## SrLaAgSeS2 [Cmcm]
r²SCAN+rVV10 shifted to the HSE06 gap results
computed absorption onset energy minus bandgap: 0.46 eV
photon energy hν at the 10 per micron onset of direct absorption: 3.77 eV
linear absorption coefficient (direct transitions, 589 nm): 0.00 per μm
limiting efficiency of a 0.5-micrometre-thick solar cell based on the direct absorption spectrum: 4.4 %

## Ca3Bi2 [R-3c]
r²SCAN shifted to the HSE06 gap+SOC results
computed absorption onset energy minus bandgap: 0.15 eV
photon energy hν at the 10 per micron onset of direct absorption: 1.73 eV
linear absorption coefficient (direct transitions, 589 nm): 33 per μm
limiting efficiency of a 0.5-micrometre-thick solar cell based on the direct absorption spectrum: 26.7 %

## MoTe2 [P-6m2]
r²SCAN+rVV10 shifted to the HSE06 gap results
computed absorption onset energy minus bandgap: 0.06 eV
photon energy hν at the 10 per micron onset of direct absorption: 1.56 eV
limiting efficiency of a 0.5-micrometre-thick solar cell based on the direct absorption spectrum: 30.5 %

## Ca2EuRuO6 [Pc]
r²SCAN shifted to the HSE06 gap results
computed absorption onset energy minus bandgap: 0.02 eV
photon energy hν at the 10 per micron onset of direct absorption: 2.50 eV
linear absorption coefficient (direct transitions, 589 nm): 0.00 per μm
limiting efficiency of a 0.5-micrometre-thick solar cell based on the direct absorption spectrum: 12.2 %